Compound & Space group & Method & Atomic volume [Å³ per atom] \\
\hline
cubic NbIn₃₁Sb₃₂ & No. 215 & r2SCAN+rVV10 & 34.6 \\
trigonal ordered MoTe₁.₅Se₀.₅ & No. 156 & r2SCAN+rVV10 & 24.3 \\
orthorhombic ZnP & No. 61 & r²SCAN & 17.2 \\
BaBi2O5 & Cmcm & r²SCAN & 17.7 \\